DFT results

Crystal, Symmetry, Method, Energy separation between the two highest valence bands [eV]
rhombohedral Ac3BiCs4S8, "R-3m, rhombohedral", r2SCAN+rVV10, 0.14
monoclinic Bi2K2O6Pb, "C2/m, monoclinic", r²SCAN, 0.50
Hg2Cr2O8·H2O, C2/c, r2SCAN+rVV10, 0.00
orthorhombic Cs2Cu2Te4Zr, "C222, orthorhombic", r2SCAN+rVV10, 0.33
monoclinic Cl5O6Si2Tb3, "C2/m, monoclinic", r²SCAN, 0.01
orthorhombic AuCsMgS2, "Cmme, orthorhombic", r2SCAN+rVV10, 0.47
Sr3NbAs3O, Pnma, r2SCAN+rVV10, 0.00
orthorhombic Ba2PbTe3, "Immm, orthorhombic", r2SCAN+rVV10, 0.00
orthorhombic Bi2F2OS, "Pmc21, orthorhombic", r2SCAN+rVV10, 0.01
Th(HSO4)2(SO4), P-1, r²SCAN, 0.00
PtAt2Br2, Cmmm, r2SCAN+rVV10, 0.01
monoclinic FLaMo2O7, "P2/c, monoclinic", r²SCAN, 0.00
Cd3PCl3, Pnma, r2SCAN+rVV10, 0.01
tetragonal Ag2CdCl4, "I-42m, tetragonal", r2SCAN+rVV10, 0.00
rhombohedral MoO6Te, "R-3, rhombohedral", r²SCAN, 0.00
rhombohedral CdCl6K2Sn, "R3, rhombohedral", r2SCAN+rVV10, 1.70
C6H22N2O6P2, P21/c, r2SCAN+rVV10, 0.00
orthorhombic Br4Cl3Cs3Ge2, "Imm2, orthorhombic", r2SCAN+rVV10, 0.46
triclinic As4O9Y2, "P-1, triclinic", r²SCAN, 0.10
cubic Cs2I6KRh, "Fm-3m, cubic", r2SCAN+rVV10, 0.00
cubic F12Mg3PbRb4, "Im-3m, cubic", r²SCAN, 1.23
tetragonal Al6Ca4O16W, "I-4, tetragonal", r²SCAN, 0.05
orthorhombic BaCuLaSe3, "Pnma, orthorhombic", r2SCAN+rVV10, 0.04
monoclinic Na2Pb3Te4, "C2/m, monoclinic", r2SCAN+rVV10, 0.02
orthorhombic Cu2O4Zn, "Pbcm, orthorhombic", r²SCAN, 0.00
orthorhombic BaO6Si2Sn, "Cmcm, orthorhombic", r²SCAN, 0.00
monoclinic Al3CaLaO7, "P21, monoclinic", r²SCAN, 0.00
triclinic C12H33F12N6NaO12Si2, "P-1, triclinic", r2SCAN+rVV10, 0.13
monoclinic FrLiPbS2, "C2/m, monoclinic", r2SCAN+rVV10, 0.19
orthorhombic S4Sc2Sn, "Cmcm, orthorhombic", r²SCAN, 0.21
orthorhombic IrNaO4Pt, "Imma, orthorhombic", r²SCAN, 0.04
orthorhombic Br6Cs2RbSc, "Pmmn, orthorhombic", r2SCAN+rVV10, 0.00